Dy2GeTaN5 [No. 36] by r2SCAN (remark: 4f levels left out) → calculated VBM–CBM gap 0.59 eV
Sc6TeO12 [R-3] by HSE06 → calculated VBM–CBM gap 5.41 eV